First-principles data

When the reaction NH2(g) + H* → NH3(g) (abstraction by a radical) at a surface C atom on 4H-SiC(000-1):H surface (lateral cell size 0.98 nm²) is calculated with transition-state theory on HSE06-D3(BJ)//r2SCAN+rVV10 with a ωB97M-V cluster correction (remark: r2SCAN+rVV10 missed its lab check on barriers), the log10 of the rate of crossing the barrier in s⁻¹ (from the gas at 1 Torr, per free site, 1100 °C) is 3.8, the log10 of the rate of crossing the barrier in s⁻¹ (from the gas at 1 Torr, per free site, 1350 °C) is 4.0 and the log10 of the rate of crossing the barrier in s⁻¹ (from the gas at 1 Torr, per free site, 1600 °C) is 4.2.
When the ligand transfer F* + SiHCl(CH3)2 → H* + SiFCl(CH3)2, which hands H to a top Al atom (originally bonded to 2 O and 2 F) on fluorinated α-Al2O3(0001) with 10.2 F/nm² (A = 1.37 nm² per surface cell) is calculated with transition-state theory on ωB97M-V//r2SCAN+rVV10 (remark: r2SCAN+rVV10 missed its lab check on barriers; the starting site has a lower form), the log10 of the rate of crossing the barrier in s⁻¹ (from the gas at 1 Torr, per free site, 150 °C) is -3.9, the log10 of the rate of crossing the barrier in s⁻¹ (from the gas at 1 Torr, per free site, 250 °C) is -3.1, the log10 of the rate of crossing the barrier in s⁻¹ (from the gas at 1 Torr, per free site, 350 °C) is -2.6, the log10 of the rate constant of crossing the barrier in s⁻¹ (from the adsorbed state, 150 °C) is 2.4, the log10 of the rate constant of crossing the barrier in s⁻¹ (from the adsorbed state, 250 °C) is 4.1 and the log10 of the rate constant of crossing the barrier in s⁻¹ (from the adsorbed state, 350 °C) is 5.3.
When the etch step CH3Cl(g) → CH3 (on 1 Ge) + Cl (on 1 Ge) (CH3Cl breaking its C-Cl bond) on bare Ge(111), with adatoms and rest atoms (2×2) (1.66 nm² cell) is calculated with transition-state theory on r2SCAN+rVV10 (remark: not checked against measurements), the log10 of the rate of crossing the barrier in s⁻¹ (from the gas at 1 Torr, per free site, 25 °C) is -4.0, the log10 of the rate of crossing the barrier in s⁻¹ (from the gas at 1 Torr, per free site, 250 °C) is -1.3, the log10 of the rate of crossing the barrier in s⁻¹ (from the gas at 1 Torr, per free site, 600 °C) is 0.3, the log10 of the rate constant of crossing the barrier in s⁻¹ (from the adsorbed state, 25 °C) is 0.1, the log10 of the rate constant of crossing the barrier in s⁻¹ (from the adsorbed state, 250 °C) is 5.0 and the log10 of the rate constant of crossing the barrier in s⁻¹ (from the adsorbed state, 600 °C) is 7.6.
We ran transition-state theory on RPBE//r2SCAN+rVV10 on the reaction InCH3(g) + H* → InH(CH3)* (insertion in a surface bond) at a surface N atom on hydrogen-terminated InN(000-1) surface (75% H coverage of the top-layer atoms, lateral cell area 1.30 nm²) (remark: not checked against measurements) and found that its log10 of the rate of crossing the barrier in s⁻¹ (from the gas at 1 Torr, per free site, 400 °C) is -4.7, its log10 of the rate of crossing the barrier in s⁻¹ (from the gas at 1 Torr, per free site, 550 °C) is -3.4, its log10 of the rate of crossing the barrier in s⁻¹ (from the gas at 1 Torr, per free site, 700 °C) is -2.4, its log10 of the rate constant of crossing the barrier in s⁻¹ (from the adsorbed state, 400 °C) is 2.6, its log10 of the rate constant of crossing the barrier in s⁻¹ (from the adsorbed state, 550 °C) is 4.6 and its log10 of the rate constant of crossing the barrier in s⁻¹ (from the adsorbed state, 700 °C) is 5.9.
We ran transition-state theory on rev-vdW-DF2//r2SCAN+rVV10 on the etch step (*O)3SiF + HCl(g) → (*O)2SiClF + *OH (HCl breaking the Si-O back bond) on non-crystalline SiO2 bearing 4.1 fluorine atoms per nm² (attack on the 1.64 Å bond of the Si with pre-reaction bonds to F (1.56 Å) and O (1.61, 1.62, 1.64 Å), in a cell of 1.45 nm²) (remark: r2SCAN+rVV10 missed its lab check on barriers; one patch of a glass that a learned potential made; one site of one small amorphous model; the surface is metastable, as it has a lower form) and found that its log10 of the rate of crossing the barrier in s⁻¹ (from the gas at 1 Torr, per free site, 25 °C) is -17.8, its log10 of the rate of crossing the barrier in s⁻¹ (from the gas at 1 Torr, per free site, 250 °C) is -9.2, its log10 of the rate of crossing the barrier in s⁻¹ (from the gas at 1 Torr, per free site, 600 °C) is -4.5, its log10 of the rate constant of crossing the barrier in s⁻¹ (from the adsorbed state, 25 °C) is -12.8, its log10 of the rate constant of crossing the barrier in s⁻¹ (from the adsorbed state, 250 °C) is -2.6 and its log10 of the rate constant of crossing the barrier in s⁻¹ (from the adsorbed state, 600 °C) is 2.7.
We ran transition-state theory on ωB97M-V//r2SCAN+rVV10 on the ligand transfer F* + GeCl4 → Cl* + GeFCl3, which hands Cl to a top Hf atom (originally bonded to 5 F and 1 O) on a-HfO2 with an areal fluorine density of 6.7×10¹⁴ cm⁻² (A = 1.19 nm² per surface cell) (remark: r2SCAN+rVV10 missed its lab check on barriers; one patch of a glass that a learned potential made; the barrier may be largely the molecule's release from another site; the products lie above the transition state; the surface is metastable, as it has a lower form) and found that its log10 of the rate of crossing the barrier in s⁻¹ (from the gas at 1 Torr, per free site, 150 °C) is -2.5, its log10 of the rate of crossing the barrier in s⁻¹ (from the gas at 1 Torr, per free site, 250 °C) is -2.0, its log10 of the rate of crossing the barrier in s⁻¹ (from the gas at 1 Torr, per free site, 350 °C) is -1.6, its log10 of the rate constant of crossing the barrier in s⁻¹ (from the adsorbed state, 150 °C) is 0.5, its log10 of the rate constant of crossing the barrier in s⁻¹ (from the adsorbed state, 250 °C) is 2.6 and its log10 of the rate constant of crossing the barrier in s⁻¹ (from the adsorbed state, 350 °C) is 4.1.
We ran transition-state theory on HSE06-D3(BJ)//r2SCAN+rVV10 on the etch step CH2F2(g) → CH2F (on 1 Si) + F (on 1 Si) (CH2F2 breaking its C-F bond) on Si(111)-(2×2) adatom and rest-atom structure, clean (A = 1.54 nm² per surface cell) (remark: not checked against measurements) and found that its log10 of the rate of crossing the barrier in s⁻¹ (from the gas at 1 Torr, per free site, 25 °C) is -8.0, its log10 of the rate of crossing the barrier in s⁻¹ (from the gas at 1 Torr, per free site, 250 °C) is -3.8, its log10 of the rate of crossing the barrier in s⁻¹ (from the gas at 1 Torr, per free site, 600 °C) is -1.3, its log10 of the rate constant of crossing the barrier in s⁻¹ (from the adsorbed state, 25 °C) is -1.9, its log10 of the rate constant of crossing the barrier in s⁻¹ (from the adsorbed state, 250 °C) is 3.8 and its log10 of the rate constant of crossing the barrier in s⁻¹ (from the adsorbed state, 600 °C) is 6.9.
When the reaction AsH3(g) → AsH2* + H* (dissociative adsorption; AsH2 goes to the Ga atom and H to the As atom) at two bonded surface atoms (bare Ga and bare As) on clean (110) surface of GaAs strained in-plane by +3.0% (lateral cell area of 1.44 nm²) is calculated with transition-state theory on r2SCAN+rVV10 (remark: this method missed its lab check on barriers), the log10 of the rate of crossing the barrier in s⁻¹ (from the gas at 1 Torr, per free site, 400 °C) is -0.9, the log10 of the rate of crossing the barrier in s⁻¹ (from the gas at 1 Torr, per free site, 550 °C) is -0.2, the log10 of the rate of crossing the barrier in s⁻¹ (from the gas at 1 Torr, per free site, 700 °C) is 0.3, the log10 of the rate constant of crossing the barrier in s⁻¹ (from the adsorbed state, 400 °C) is 4.6, the log10 of the rate constant of crossing the barrier in s⁻¹ (from the adsorbed state, 550 °C) is 6.0 and the log10 of the rate constant of crossing the barrier in s⁻¹ (from the adsorbed state, 700 °C) is 7.0.